Compound  Case  Functional  Remark  Result
bare Ru(0001)  reaction Ru(chd)(CO)3 → C9H7O3Ru* + H* (by C-H scission; Ru(chd)(CO)3 = tricarbonyl(1,3-cyclohexadiene)ruthenium) at a full inhibitor layer of butanal (bound by butanal → C4H7O* + ½ H2; 3.8 per nm²), less one molecule per cell,, 1.57 nm² cell, gas at 10 Pa  transition-state theory on optB88-vdW//r2SCAN+rVV10  not checked against measurements; an unconfirmed saddle; assumes that the H is carried off; the inhibitors move aside, over an unknown barrier; with estimated vibrations  log10 of the net rate per site in s⁻¹, ignoring competing reactions (150 °C) -3.2; log10 of the net rate per site in s⁻¹, ignoring competing reactions (250 °C) -3.3; log10 of the net rate per site in s⁻¹, ignoring competing reactions (350 °C) -3.4
amorphous SiO2 with 4.1 OH per 100 Å² of surface  reaction [C2H3O2]* + Ru(EtCp)(dmpd) → dmpd* + [C2H3O2]Ru(EtCp)* (Ru(EtCp)(dmpd) = (2,4-dimethylpentadienyl)(ethylcyclopentadienyl)ruthenium) at a full inhibitor layer of acetic acid (bound by AcOH + OH* → C2H3O2* + H2O; 3.4 per nm²), 1.45 nm² periodic slab, gas held at 10 Pa  transition-state theory on HSE06-D3(BJ)//r2SCAN+rVV10  not checked against measurements; a higher saddle may lie on the way; crowded by its periodic images; from a constrained structure, not a true saddle; one patch of a glass that a learned potential made; the slab has a lower form; with estimated vibrations  log10 of the net rate per site in s⁻¹, ignoring competing reactions (150 °C) -30.2; log10 of the net rate per site in s⁻¹, ignoring competing reactions (250 °C) -24.8; log10 of the net rate per site in s⁻¹, ignoring competing reactions (350 °C) -21.1
amorphous Al2O3 with 7.2 OH per nm²  reaction AcOH → OAc* + H* (by O-H scission; AcOH = acetic acid), 1.11 nm² cell, gas at 10 Pa  transition-state theory on ωB97M-V//r2SCAN+rVV10  r2SCAN+rVV10 missed its lab check on sticking probabilities; includes a surface proton's move; one patch of a glass that a learned potential made; the product can fall back, so it assumes a further step that takes 1 s; the slab has a lower form  log10 of the net rate per site in s⁻¹, ignoring competing reactions (150 °C) 1.2; log10 of the net rate per site in s⁻¹, ignoring competing reactions (250 °C) 0.3; log10 of the net rate per site in s⁻¹, ignoring competing reactions (350 °C) -1.8; log10 of the net rate per site in s⁻¹, ignoring competing reactions (450 °C) -3.3
amorphous HfO2 with 6.7 OH per 100 Å² of surface  reaction SiH4 → SiH3* + H*, 1.19 nm² periodic slab, gas held at 10 Pa  transition-state theory on ωB97M-V//r2SCAN+rVV10  r2SCAN+rVV10 missed its lab check on sticking probabilities; a higher saddle may lie on the way; one patch of a glass that a learned potential made; other bonds change too; the product can fall back, so it assumes a further step that takes 1 s; the saddle covers only part of the step; with estimated vibrations  log10 of the net rate per site in s⁻¹, ignoring competing reactions (150 °C) -17.2; log10 of the net rate per site in s⁻¹, ignoring competing reactions (250 °C) -16.3; log10 of the net rate per site in s⁻¹, ignoring competing reactions (350 °C) -15.7; log10 of the net rate per site in s⁻¹, ignoring competing reactions (450 °C) -15.3